Q: What does rev-vdW-DF2 give for solid Ti(C4H9Se)2(C5H5)2 (C4H9Se has SMILES CC(C)(C)[Se-]) (molecular solid, space group C2/c, 2 f.u. per primitive cell, ordered approximation to the disordered crystal) (remark: this method missed its lab check on differences between like compounds; this functional's sublimation energies depend on the pseudopotentials)?
A: The static-lattice sublimation energy is 130.9 kJ mol⁻¹, the enthalpy of sublimation at 298 K is 129.0 kJ mol⁻¹, the static sublimation energy without molecular relaxation is 134.9 kJ mol⁻¹ and the single-molecule energy change on optimisation in vacuo from the solid-state geometry is -4.0 kJ mol⁻¹.